r²SCAN gives the (2 2 1) facet of monoclinic Nd3TaN4 [C2/c] (remark: on (221), N next to Nd, H to N and Nd) a barrier to splitting adsorbed NH3 in r2SCAN of 0.40 eV and a transition-state energy for splitting NH3 in r2SCAN of -0.33 eV. r²SCAN gives the (11-20) facet of rhombohedral GaAl2GeSiAs3 [R3m] (remark: on (11−20), N next to Al, H to Si) a barrier to splitting adsorbed NH3 in r2SCAN of 0.71 eV, an energy of NH3's fragments side by side in r2SCAN of -1.47 eV and a transition-state energy for splitting NH3 in r2SCAN of -1.02 eV. r²SCAN gives the (1 0 0) facet of cubic HoNi4In [F-43m] (remark: on (100), nearest to Ho and Ni) a barrier to splitting adsorbed NH3 in r2SCAN of 0.76 eV, a transition-state energy for splitting NH3 in r2SCAN of -0.3 eV and an energy of NH3's fragments side by side in r2SCAN of -1.05 eV. r²SCAN predicts that the (1 1 1) facet of CrB-type tantalum monoboride (remark: on (111), N next to Ta, H to B and Ta) has a barrier to splitting adsorbed NH3 in r2SCAN of 1.03 eV, a transition-state energy for splitting NH3 in r2SCAN of -0.35 eV and an energy of NH3's fragments side by side in r2SCAN of -1.49 eV.